Computed values

With HSE06, we obtain for B₆O₁₂Te (space group R3̄, No. 148) a calculated smallest valence-to-conduction band separation at the same k-point of 6.11 eV and a calculated energy gap including spin-orbit interaction of 6.12 eV.
Calculations on GdO₆Rb₃Sc₂ (space group C2/m, No. 12) with HSE06 yield a calculated smallest valence-to-conduction band separation at the same k-point of 4.78 eV, a calculated energy gap including spin-orbit interaction of 4.71 eV, a calculated density of 5.30 g/cm^3 and a signed distance to the hull of all other phases (positive above) of 30 meV atom⁻¹.